Within r2SCAN meta-GGA, Ba2BiSn3Zn4 (space group P-4m2, No. 115) is found to have a nearest neighbours (Zn–Sn) of 2.65 Å, a nearest neighbours (Zn–Bi) of 2.87 Å and a nearest neighbours (Ba–Zn) of 3.60 Å.
Al2Br8Zn (space group C2/m, No. 12) was studied in r2SCAN+rVV10, where its nearest neighbours (Al–Br) equals 2.26 Å and its nearest neighbours (Zn–Br) equals 2.59 Å.
Within r2SCAN meta-GGA, Na8CmO6 (space group P-1, No. 2) is found to have a nearest neighbours (Cm–O) of 2.16 Å and a nearest neighbours (Na–O) of 2.25 Å.
Within r2SCAN meta-GGA, AgCuSe (copper silver selenide) (space group Pnma, No. 62) is found to have a nearest neighbours (Cu–Se) of 2.37 Å and a nearest neighbours (Ag–Se) of 2.63 Å.